Calculated properties

formula, space group, theory, result
rhombohedral Mg3SnC4O12, "R32, No. 155", DFT (r2SCAN), in-plane electron effective mass m*_ab 2.7 m_e; c-axis electron effective mass 5.1 m_e
rhombohedral UBr2F, "R3m, No. 160", r2SCAN+rVV10, in-plane electron effective mass m*_ab 0.68 m_e; c-axis electron effective mass 2.7 m_e
Cu2MgTiS4, I-42m, DFT (r2SCAN), in-plane electron effective mass m*_ab 1.5 m_e; c-axis electron effective mass 0.60 m_e
monoclinic gallium monochloride, "C2/m, No. 12", r2SCAN+rVV10, electron mass 12° off the a-axis 0.37 m_e; m_e*[010] 0.52 m_e; electron effective mass at 12° from the normal to the ab plane 1.0 m_e
orthorhombic CdMgSe2, "Pmc21, No. 26", r2SCAN+rVV10, c-axis electron effective mass 0.17 m_e; electron effective mass along the a axis 0.18 m_e; m_e*[010] 0.19 m_e
orthorhombic sodium perchlorate, "Pnma, No. 62", DFT (r2SCAN), m_e*[010] 0.55 m_e; c-axis electron effective mass 0.62 m_e; electron effective mass along the a axis 0.66 m_e
triclinic LiGeTe2, "P-1, No. 2", r2SCAN+rVV10, electron mass 22° off the a-axis 0.24 m_e; effective electron mass at 16° to the [1−1−1] direction 0.38 m_e; electron effective mass at 22° from the normal to the ac plane 0.51 m_e
K2AcSbTe4, P2/m, r2SCAN+rVV10, m_e*[010] 0.14 m_e; effective electron mass at 8° to the a* axis 0.46 m_e; m_e* at 8° from c 0.59 m_e
Ru2Ge3, P-4c2, DFT (r2SCAN), in-plane electron effective mass m*_ab 1.6 m_e; c-axis electron effective mass 15 m_e
SeF, P1, r2SCAN+rVV10, effective electron mass at 3° to the [110] direction 0.18 m_e; effective electron mass at 11° to the [1−10] direction 1.1 m_e; electron effective mass at 11° from the normal to the ab plane 11 m_e
rhombohedral EuZrB2O6, "R-3, No. 148", DFT (r2SCAN), in-plane electron effective mass m*_ab 1.6 m_e; c-axis electron effective mass 1.7 m_e
triclinic V(C4O4)(OH)·3H2O, "P-1, No. 2", r2SCAN+U+rVV10, effective electron mass at 12° to the [10−1] direction 49 m_e
orthorhombic AlGaN2, "Pmc21, No. 26", DFT (r2SCAN), c-axis electron effective mass 0.26 m_e; electron effective mass along the a axis 0.26 m_e; m_e*[010] 0.28 m_e
trigonal PtNaCsF6, "P312, No. 149", DFT (r2SCAN), in-plane electron effective mass m*_ab 16 m_e; c-axis electron effective mass 18 m_e
monoclinic MgGeP2O8, "C2/m, No. 12", DFT (r2SCAN), m_e*[010] 0.45 m_e; m_e* at 15° from c 0.71 m_e; effective electron mass at 15° to the a* axis 0.75 m_e
monoclinic C9H12N2O5, "P21, No. 4", r2SCAN+rVV10, m_e*[010] 1.9 m_e; electron effective mass along the a axis 4.8 m_e
BaHfSe3, P-1, r2SCAN+rVV10, effective electron mass at 11° to the a* axis 0.16 m_e; conduction-band effective mass at 12° to the b direction 0.30 m_e; m_e* at 21° from c 0.76 m_e
Y3InS6, Cmc21, DFT (r2SCAN), c-axis electron effective mass 0.66 m_e; m_e*[010] 1.1 m_e; electron effective mass along the a axis 2.1 m_e
CuAlSe2, P42/m, r2SCAN+rVV10, in-plane electron effective mass m*_ab 0.85 m_e; c-axis electron effective mass 0.56 m_e
monoclinic TlLiNaCl3, "P21/m, No. 11", r2SCAN+rVV10, m_e*[010] 0.64 m_e; electron mass 6° off the a-axis 0.80 m_e; electron effective mass at 6° from the normal to the ab plane 2.2 m_e
AcMnO4, I41/amd, r2SCAN+U, in-plane electron effective mass m*_ab 10 m_e; c-axis electron effective mass 2.1 m_e
rhombohedral UOICl, "R3m, No. 160", r2SCAN+rVV10, in-plane electron effective mass m*_ab 3.2 m_e
matlockite-type yttrium oxychloride, -, DFT (r2SCAN), in-plane electron effective mass m*_ab 0.49 m_e; c-axis electron effective mass 0.75 m_e
Na2Ba4Tc2O11, Amm2, DFT (r2SCAN), c-axis electron effective mass 2.9 m_e; m_e*[010] 3.2 m_e; electron effective mass along the a axis 3.9 m_e